Ti3IrN in Cmcm / GGA-PBEsol / mass density 8.84 g/cm³ / E_compound − E_competing phases -13 meV per atom / DOS(EF) 0.44 per eV per atom
cubic AlV2O4 / r²SCAN / mass density 4.57 g/cm³ / E_compound − E_competing phases -43 meV per atom / cohesive energy per atom 6.30 eV atom⁻¹ / DOS(EF) 0.16 per eV per atom
Ti4In2C in Pnnm / r²SCAN / mass density 6.03 g/cm³ / E_compound − E_competing phases 121 meV per atom / cohesive energy per atom 4.88 eV atom⁻¹ / DOS(EF) 0.48 per eV per atom
SbSe2 in C2/m / r2SCAN+rVV10 / mass density 5.64 g/cm³ / E_compound − E_competing phases -2 meV per atom / cohesive energy per atom 2.98 eV atom⁻¹
Co3InN in Pm-3m / r²SCAN / mass density 9.10 g/cm³ / E_compound − E_competing phases 41 meV per atom / cohesive energy per atom 4.27 eV atom⁻¹ / DOS(EF) 0.31 per eV per atom
rock-salt SrTe in Fm-3m / r²SCAN / mass density 4.74 g/cm³ / E_compound − E_competing phases -338 meV per atom / cohesive energy per atom 4.07 eV atom⁻¹ [experimental value: density 4.83 g/cm³ (rock-salt), cohesive energy 660 kJ/mol (heats of formation)]
LuGa in Cmcm / r²SCAN / mass density 9.18 g/cm³ / E_compound − E_competing phases -57 meV per atom / cohesive energy per atom 4.26 eV atom⁻¹ / DOS(EF) 0.53 per eV per atom
KLi2(OH)3 in P2_1/m / r2SCAN+rVV10 / mass density 2.09 g/cm³ / E_compound − E_competing phases -25 meV per atom / cohesive energy per atom 3.82 eV atom⁻¹
NiCoS4 in P2_1/c / r²SCAN / mass density 4.63 g/cm³ / E_compound − E_competing phases 7 meV per atom / cohesive energy per atom 3.97 eV atom⁻¹ / DOS(EF) 0.16 per eV per atom
Ca3P2 in P-3m1 / r²SCAN / mass density 2.28 g/cm³ / E_compound − E_competing phases 16 meV per atom / cohesive energy per atom 3.92 eV atom⁻¹ [experimental value: Ca3P2 (tetragonal): density 2.51 g/cm³ (288 K)]
MgSeO3 in Pnma / r²SCAN / mass density 4.42 g/cm³ / E_compound − E_competing phases 37 meV per atom / cohesive energy per atom 4.31 eV atom⁻¹
CuAlTeS in I2_12_12_1 / r²SCAN / mass density 4.59 g/cm³ / cohesive energy per atom 3.80 eV atom⁻¹
ScHfSi2 in P2_1/m / r²SCAN / mass density 6.68 g/cm³ / E_compound − E_competing phases 19 meV per atom / cohesive energy per atom 5.78 eV atom⁻¹ / DOS(EF) 0.44 per eV per atom
SeO2 in P4_2/mbc / r²SCAN / mass density 4.05 g/cm³ / E_compound − E_competing phases -206 meV per atom / cohesive energy per atom 3.44 eV atom⁻¹ [experimental value: density 4.161 g/cm³ (selenolite, tetragonal, 299 K, X-ray diffraction)]
L21 Cu2MnSn / GGA-PBEsol / mass density 8.70 g/cm³ / E_compound − E_competing phases 161 meV per atom / DOS(EF) 0.39 per eV per atom
thiospinel CuTi2S4 / r²SCAN / mass density 3.84 g/cm³ / E_compound − E_competing phases -25 meV per atom / cohesive energy per atom 4.94 eV atom⁻¹ / DOS(EF) 0.46 per eV per atom
Sn3Se4 in Cmmm / r2SCAN+rVV10 / mass density 5.81 g/cm³ / E_compound − E_competing phases 60 meV per atom / cohesive energy per atom 3.41 eV atom⁻¹ / DOS(EF) 0.37 per eV per atom
KSc2F7 in Cmmm / r2SCAN+rVV10 / mass density 3.15 g/cm³ / E_compound − E_competing phases -10 meV per atom / cohesive energy per atom 5.66 eV atom⁻¹
Bi-I / r²SCAN / mass density 9.43 g/cm³ / cohesive energy per atom 2.28 eV atom⁻¹ / DOS(EF) 0.088 per eV per atom [experimental value: density 9.808 g/cm³ (α), cohesive energy 2.15 eV per atom (0 K)]
Ti2MoTl in P4/mmm / r²SCAN / mass density 9.32 g/cm³ / E_compound − E_competing phases -50 meV per atom / cohesive energy per atom 4.41 eV atom⁻¹ / DOS(EF) 0.42 per eV per atom
Ho4AlSe2 in Cmcm / r2SCAN+rVV10 / mass density 7.87 g/cm³ / E_compound − E_competing phases 41 meV per atom / DOS(EF) 0.60 per eV per atom
FeB-type TiSi / r²SCAN / mass density 4.28 g/cm³ / E_compound − E_competing phases -45 meV per atom / cohesive energy per atom 5.46 eV atom⁻¹ / DOS(EF) 0.24 per eV per atom [experimental value: density 4.34 g/cm³ (FeB type)]
LuNi2Ge3 in I4/mmm / r²SCAN / mass density 8.87 g/cm³ / E_compound − E_competing phases 4 meV per atom / cohesive energy per atom 4.75 eV atom⁻¹ / DOS(EF) 0.45 per eV per atom
Nb2FeAl3 in P6_3/mmc / r²SCAN / mass density 5.91 g/cm³ / E_compound − E_competing phases -30 meV per atom / cohesive energy per atom 5.13 eV atom⁻¹ / DOS(EF) 0.34 per eV per atom
BaBi2O4 in C2/m / r²SCAN / mass density 6.82 g/cm³ / E_compound − E_competing phases -29 meV per atom / cohesive energy per atom 4.40 eV atom⁻¹
Cd4MnS5 in R3m / r²SCAN / mass density 4.49 g/cm³ / E_compound − E_competing phases 13 meV per atom / cohesive energy per atom 3.09 eV atom⁻¹
Li3Mg5PbBi3 in R3m / r²SCAN / mass density 5.18 g/cm³ / E_compound − E_competing phases 6 meV per atom / cohesive energy per atom 2.36 eV atom⁻¹
BaIn2Sb4 in Pnma / r2SCAN+rVV10 / mass density 6.22 g/cm³ / E_compound − E_competing phases 1 meV per atom / cohesive energy per atom 3.17 eV atom⁻¹ [experimental value: density 6.327 g/cm³ (orthorhombic, calculated from lattice parameters)]
Ti6ZnSn in P-6m2 / r²SCAN / mass density 5.70 g/cm³ / E_compound − E_competing phases 30 meV per atom / cohesive energy per atom 4.31 eV atom⁻¹ / DOS(EF) 0.44 per eV per atom
TbTi2N in Cmmm / r²SCAN / mass density 6.72 g/cm³ / E_compound − E_competing phases 167 meV per atom / DOS(EF) 0.82 per eV per atom
Ti3C2N in P-3m1 / r²SCAN / mass density 5.07 g/cm³ / E_compound − E_competing phases 7 meV per atom / cohesive energy per atom 7.01 eV atom⁻¹ / DOS(EF) 0.22 per eV per atom
Ga2AlAsSe3 in Cm / r2SCAN+rVV10 / mass density 4.71 g/cm³ / E_compound − E_competing phases 28 meV per atom / cohesive energy per atom 3.70 eV atom⁻¹